Computed values

Within r2SCAN, chalcopyrite AlCuTe2 (+3% biaxial strain parallel to (001), zero out-of-plane strain) is found to have a conduction-band effective mass of 0.12 m0.

Within r2SCAN, Ti2NbSi3C6 in #156 is found to have a mean atomic volume of 12 A^3/atom.

Lu2TaNbO8 in P2 was studied in HSE06+BSE (remark: doubtful), where its E_B of the lowest-lying direct exciton equals 1.218 eV.

Within r²SCAN+D3(BJ), In2Se5 in #9 (uniaxially strained by -1% along [100]) is found to have a conduction-band effective mass of 0.32 m0.

Within PBEsol+DMFT, AlFe2Mn in #123 is found to have a largest persistent d-electron local moment in the paramagnet of 2.339 μB and a largest instantaneous d-shell moment m_inst of 2.849 μB.

Within PBEsol, Al2GaC in #194 is found to have a N(E) within ~0.2 eV of E_F of 0.218 states/eV per atom, a shear modulus (VRH average) of 54.38 GPa, a VRH-averaged elastic modulus E of 140.2 GPa, a C11 of 256.5 GPa, a C12 of 67.39 GPa and a C13 of 32.36 GPa.

IrCo3Ti4As4 in #215 was studied in GW (G0W0@HSE06), where its theoretical band gap equals 1.5 eV.

CsCl-type RuTi (uniaxially strained by -1.5% along [111]) was studied in SCAN, where its N(E) within ~0.2 eV of E_F equals 0.210 states/eV per atom, its Fermi velocity averaged over the Fermi surface equals 7.714 10⁵ m/s, its strain energy equals 3.033 meV per atom and its uniaxial tensile stress (negative in compression) equals -4.232 GPa.